Computed values

| Crystal | Symmetry | System | Method | Remark | ΔE_sub [eV] |
|---|---|---|---|---|---|
| Cu2InSeS2 | Cc | Te substituting for Se, 1 in 6 | BEEF-vdW | doubtful: it includes the strain energy of another functional's geometry | 0.4 |
| Rh7In | Fm-3m | cadmium atom occupying an indium lattice site, 1-in-4 replacement | DFT-LDA | doubtful: it includes the strain energy of another functional's geometry | 0.9 |
| MgMn2O8 | - | tungsten atom occupying a manganese lattice site in a sheet, 1-in-6 replacement | HSE06 hybrid DFT | doubtful: it includes the strain energy of another functional's geometry | -4.2 |
| Ti2Ag | I4/mmm | platinum atom occupying a titanium lattice site, 1-in-18 replacement | HSE06 hybrid DFT | - | -0.6 |
| Ti8C5 | R-3m | S substituting for C (site 3 of 3), 1 in 10 | HSE06 hybrid DFT | - | 0.3 |
| Mg2ScZn | P4mm | cadmium atom occupying a zinc lattice site, 1-in-8 replacement | MACE-MPA-0 (machine-learned potential) | - | 0.2 |
| SnGe5Se5Te | P3m1 | indium atom occupying a tin lattice site, 1-in-4 replacement | r2SCAN meta-GGA | - | -0.1 |
| wurtzite-stannite Cu2ZnGeS4 | Pmn2_1 | cadmium atom occupying a copper lattice site, 1-in-8 replacement | SOGGA | - | 0.9 |